Computed values

| Crystal | Space group | Case | Theory | Remark | Formation enthalpy [eV] |
|---|---|---|---|---|---|
| rhombohedral Ga2In2PAs3 | R3m, No. 160 | neutral As self-interstitial (As_i), 32-atom cell, from the pure elements | MACE-MPA-0 (machine-learned potential) | - | 2.14 |
| 2H-MoSe2 | - | neutral Mo vacancy (VMo), under +3.6% of biaxial strain in the (0001) plane, 24-atom cell, Mo-rich | PET-OMat-S (machine-learned potential) | doubtful: it includes the strain energy of another functional's geometry | 4.75 |
| tetragonal BaIr2P2 (barium iridium phosphide) | I4/mmm, No. 139 | neutral P vacancy (VP), 25-atom cell, from the pure elements | PET-MAD-S 1.6 (machine-learned potential) | - | 2.00 |
| L10 PtPd | - | neutral Pt antisite on the Pd site (PtPd), 32-atom cell, Pt-rich | DFT (r2SCAN) | - | -0.04 |
| trigonal ZnCd3S2Se2 | P3m1, No. 156 | neutral Se vacancy (VSe) (next to 4 Cd), 32-atom cell, from the pure elements | PET-OMat-S+D3(BJ) (machine-learned potential) | - | 2.37 |
| Pb4SnS4Te | Cm | neutral S vacancy (site 4 of 4), 30-atom cell, from the pure elements | MACE-MPA-0 (machine-learned potential) | - | 1.65 |
| NiAs-type CuSn | - | neutral Cu vacancy (VCu), 32-atom cell, Cu-rich | r2SCAN+D3(BJ)-ATM | - | 0.55 |
| hexagonal Hf-Fe-Ga compound Hf6FeGa2 | P-62m, No. 189 | neutral Ga antisite on the Hf site (GaHf) (13-fold site), 27-atom cell, from the pure elements | AM05 | doubtful: it includes the strain energy of another functional's geometry | 0.53 |
| trigonal Ta3Ti3C4Si2 | P3m1, No. 156 | neutral C vacancy (VC) (site 3 of 4), 48-atom cell, from the pure elements | DFT (PBE) | doubtful | 2.04 |
| ZnSnCTe | R3m | neutral Te-on-Zn antisite, 28-atom cell, from the pure elements | PET-MAD-S 1.6 (machine-learned potential) | - | 3.47 |
| Hf2CSn MAX phase | P6_3/mmc, No. 194 | neutral Sn vacancy (VSn), 32-atom cell, from the pure elements | LAK | doubtful: it includes the strain energy of another functional's geometry | 1.66 |
| hexagonal HfSSe | P-6m2, No. 187 | neutral S vacancy (VS), 24-atom cell, from the pure elements | rev-vdW-DF2 | doubtful: it includes the strain energy of another functional's geometry | 2.09 |
| tetragonal BaCaTi2O6 (barium calcium titanium oxide) | P4mm, No. 99 | neutral Ti vacancy (VTi) (5-fold site), 30-atom cell, from the pure elements | DFT (PBE) | - | 13.70 |
| monoclinic BiCdO2Br | P2_1/m, No. 11 | neutral Cd self-interstitial (Cd_i), 30-atom cell, from the pure elements | AM05 | doubtful: it includes the strain energy of another functional's geometry | 2.06 |
| CdZnO2 | P3m1 | neutral Zn vacancy (site 3 of 3), 36-atom cell, from the pure elements | DFT (LDA) | doubtful: it includes the strain energy of another functional's geometry | 6.08 |
| cubic PbGe (lead germanide) | F-43m, No. 216 | neutral H interstitial (H_i), 32-atom cell, Ge-rich | MACE-MPA-0 (machine-learned potential) | - | 0.49 |
| orthorhombic ZrSc2As2Se2 | Pmmm, No. 47 | neutral Se vacancy (VSe) (next to 2 Sc and 2 Zr), 28-atom cell, from the pure elements | DFT (LDA) | - | 2.87 |
| In6PAs5 | P3m1 | neutral In vacancy (site 1 of 6), 36-atom cell, from the pure elements | DFT (PBEsol) | doubtful | 3.19 |
| NiAs-type NiTe | P63/mmc | neutral B interstitial, under +0.5% of biaxial strain in the (0001) plane, 32-atom cell, Te-rich | DFT (r2SCAN) | - | 2.89 |
| trigonal Pb3GeSi3C5 | P3m1, No. 156 | neutral Pb vacancy (VPb) (site 1 of 3), 36-atom cell, from the pure elements | PET-OMat-S (machine-learned potential) | - | 4.18 |
| CaMg2 | P63/mmc | neutral Mg-on-Ca antisite, 36-atom cell, Mg-rich | PET-OMat-S (machine-learned potential) | - | 0.18 |
| monoclinic SiGe2N4 | P2_1/m, No. 11 | neutral N vacancy (VN) (site 4 of 4), 28-atom cell, from the pure elements | DFT (PBE) | doubtful: it includes the strain energy of another functional's geometry | 2.28 |
| trigonal TiReGe (titanium rhenium germanide) | P31m, No. 157 | neutral Ge antisite on the Ti site (GeTi), 27-atom cell, from the pure elements | DFT (PBE) | - | 3.43 |
| pyrite-type AuSb2 | - | neutral Au vacancy (VAu), 24-atom cell, Au-rich | DFT (PBE) | doubtful | 1.34 |
| GeSiO4 | C2 | neutral O vacancy (site 3 of 5), 36-atom cell, from the pure elements | DFT (r2SCAN) | - | 4.07 |
| tetragonal Cu-Al compound Cu3Al | P4/mmm, No. 123 | neutral Al vacancy (VAl), 32-atom cell, Cu-rich | DFT (PBEsol) | doubtful | 1.19 |
| GaAlNP | P3m1 | neutral P vacancy, 36-atom cell, from the pure elements | DFT (PBE) | doubtful: it includes the strain energy of another functional's geometry | 1.43 |
| hexagonal HfMoN2 (hafnium molybdenum nitride) | P-6m2, No. 187 | neutral Mo vacancy (VMo), 32-atom cell, from the pure elements | DFT (LDA) | doubtful: it includes the strain energy of another functional's geometry | 0.66 |
| rhombohedral SbVC2 | R3m, No. 160 | neutral vanadium antisite on the Sb site, 28-atom cell, from the pure elements | MACE-MPA-0 (machine-learned potential) | doubtful: it relaxed to a cell whose proportions differ from the given one's by over 8% | -1.93 |
| monoclinic InCu7O4 (indium copper oxide) | P2/m, No. 10 | neutral Cu vacancy (VCu) (site 2 of 4), 24-atom cell, from the pure elements | MACE-MPA-0 (machine-learned potential) | - | -0.28 |
| trigonal Se | P3121 | neutral H interstitial, 27-atom cell, from the pure elements | PBE+D3 | doubtful: it includes the strain energy of another functional's geometry | 0.82 |
| cubic Zr3SiO8 | P-43m, No. 215 | neutral Zr vacancy (VZr), 48-atom cell, from the pure elements | DFT (r2SCAN) | - | 16.68 |